Simulation summary

Task: estimate the r²SCAN result for P on Si's site next to a vacancy of O in α-quartz SiO2 [P3221] (charge -1) (remark: such values missed their lab check).
Answer: initial-state chemical shift of the oxygen 1s binding energy for one atom 1.6 Å from the centre of the defect, referenced to the perfect lattice -0.66 eV, initial-state chemical shift of the oxygen 1s binding energy for one atom 1.7 Å from the centre of the defect, referenced to the perfect lattice -0.54 eV, initial-state chemical shift of the oxygen 1s binding energy for one atom 2.2 Å from the centre of the defect, referenced to the perfect lattice -2.22 eV, initial-state chemical shift of the oxygen 1s binding energy for one atom 2.9 Å from the centre of the defect, referenced to the perfect lattice -2.13 eV, initial-state chemical shift of the oxygen 1s binding energy for one atom 3.0 Å from the centre of the defect, referenced to the perfect lattice -1.34 eV and initial-state chemical shift of the oxygen 1s binding energy for one atom 3.1 Å from the centre of the defect, referenced to the perfect lattice -1.39 eV